DFT results

r2SCAN meta-GGA gives aluminum niobium rhenium oxide (AlNbReO<sub>6</sub>) (Cmmm, no. 65) an E<sub>form</sub> of -2.54 eV per atom.